With r2SCAN+rVV10, we obtain for a-BSiOx (B:Si = 59:41) (remark: a learned potential made the glass) a high-frequency dielectric constant of 2.13 and an ε_static of 3.54.

With r2SCAN+rVV10, we obtain for a-Ge–Sb–Se (16 at.% Ge, 16 at.% Sb and 68 at.% Se) (remark: a learned potential made the glass) a high-frequency dielectric constant of 7.62 and an ε_static of 12.7.

With r2SCAN+rVV10, we obtain for a-SiAlMgOx (Si:Al:Mg = 55:34:11) (remark: a learned potential made the glass) a high-frequency dielectric constant of 2.40 and an ε_static of 5.84.

With r2SCAN+rVV10, we obtain for amorphous silicon tellurium oxide (Si/(Si+Te) = 0.3) (remark: a learned potential made the glass) a high-frequency dielectric constant of 3.88 and an ε_static of 17.5.

With r2SCAN+rVV10, we obtain for a-Si-Ba-Al-B-O-N (cation ratio Si:Ba:Al:B = 84:6:5:5, N/(N+O) = 0.8) (remark: a learned potential made the glass) a high-frequency dielectric constant of 3.75 and an ε_static of 8.50.

With r2SCAN+rVV10, we obtain for a-HfSiMgOx (Hf:Si:Mg = 57:35:8) (remark: a learned potential made the glass) a high-frequency dielectric constant of 3.41 and an ε_static of 11.9.

With r2SCAN+rVV10, we obtain for a-Si-La-Al-O-N (cation ratio Si:La:Al = 56:36:8, N/(N+O) = 0.15) (remark: a learned potential made the glass) a high-frequency dielectric constant of 3.35 and an ε_static of 12.8.

Calculations on a-Si-B-Mg-O-N (cation ratio Si:B:Mg = 63:21:16, N/(N+O) = 0.22) with r2SCAN+rVV10 (remark: a learned potential made the glass) yield a high-frequency dielectric constant of 2.63 and an ε_static of 5.61.

Calculations on a-ZrTaSiOx (Zr:Ta:Si = 58:30:12) with r2SCAN+rVV10 (remark: a learned potential made the glass) yield a high-frequency dielectric constant of 4.37 and an ε_static of 21.8.

With r2SCAN+rVV10, we obtain for a-SiTiBOx (Si:Ti:B = 63:25:12) (remark: a learned potential made the glass) a high-frequency dielectric constant of 2.57 and an ε_static of 5.20.

With r2SCAN+rVV10, we obtain for a-Ge–Se–S (48 at.% Ge, 5 at.% Se and 47 at.% S) (remark: a learned potential made the glass) a high-frequency dielectric constant of 9.41 and an ε_static of 18.1.

With r2SCAN+rVV10, we obtain for a-SiAlOx (Si:Al = 82:18) (remark: a learned potential made the glass) a high-frequency dielectric constant of 2.19 and an ε_static of 4.15.

Calculations on a-As–Te–Se (37 at.% As, 29 at.% Te and 34 at.% Se) with r2SCAN+rVV10 (remark: a learned potential made the glass) yield a high-frequency dielectric constant of 11.5 and an ε_static of 18.0.

Calculations on a-SiPBOx (Si:P:B = 50:26:24) with r2SCAN+rVV10 (remark: a learned potential made the glass; the cells have voids) yield a high-frequency dielectric constant of 2.21 and an ε_static of 4.09.

With r2SCAN+rVV10, we obtain for a-Al-Si-O-N (cation ratio Al:Si = 56:44, N/(N+O) = 0.5) (remark: a learned potential made the glass) a high-frequency dielectric constant of 3.43 and an ε_static of 9.20.

Calculations on amorphous Si28Sr26Al23Zr23 oxynitride with 44% N with r2SCAN+rVV10 (remark: a learned potential made the glass) yield a high-frequency dielectric constant of 3.92 and an ε_static of 12.7.

Calculations on amorphous Nb35Ti35Ta30 oxide with r2SCAN+rVV10 (remark: a learned potential made the glass) yield a high-frequency dielectric constant of 4.84 and an ε_static of 25.2.

With r2SCAN+rVV10, we obtain for a-Ge–Sb–Se (22 at.% Ge, 31 at.% Sb and 47 at.% Se) (remark: a learned potential made the glass) a high-frequency dielectric constant of 12.1 and an ε_static of 23.1.

With r2SCAN+rVV10, we obtain for a-Ge–Sb–Se (17 at.% Ge, 35 at.% Sb and 48 at.% Se) (remark: a learned potential made the glass) a high-frequency dielectric constant of 12.7 and an ε_static of 27.3.

With r2SCAN+rVV10, we obtain for a-Hf-Lu-Si-O-N (cation ratio Hf:Lu:Si = 85:9:6, N/(N+O) = 0.5) (remark: a learned potential made the glass) a high-frequency dielectric constant of 5.75 and an ε_static of 23.1.

With r2SCAN+rVV10, we obtain for a-Ge–Te–Se (26 at.% Ge, 39 at.% Te and 35 at.% Se) (remark: a learned potential made the glass) a high-frequency dielectric constant of 10.2 and an ε_static of 16.3.

Calculations on a-TaHfOx (Ta:Hf = 65:35) with r2SCAN+rVV10 (remark: a learned potential made the glass) yield a high-frequency dielectric constant of 4.18 and an ε_static of 17.1.

With r2SCAN+rVV10, we obtain for a-Si-Y-La-O-N (cation ratio Si:Y:La = 71:20:9, N/(N+O) = 0.32) (remark: a learned potential made the glass) a high-frequency dielectric constant of 3.34 and an ε_static of 10.6.

Calculations on a-AlLiSiOx (Al:Li:Si = 48:35:17) with r2SCAN+rVV10 (remark: a learned potential made the glass) yield a high-frequency dielectric constant of 2.55 and an ε_static of 8.02.

With r2SCAN+rVV10, we obtain for a-Si0.13B0.675N0.195:H (23 at.% H, ρ = 2.345 g/cm³) (remark: a learned potential made the glass) a high-frequency dielectric constant of 8.37 and an ε_static of 11.9.

With r2SCAN+rVV10, we obtain for amorphous Sb48Ge5Se47 (remark: a learned potential made the glass) a high-frequency dielectric constant of 14.3 and an ε_static of 31.7.

With r2SCAN+rVV10, we obtain for a-Ge–Se (14 at.% Ge and 86 at.% Se) (remark: a learned potential made the glass) a high-frequency dielectric constant of 6.81 and an ε_static of 8.41.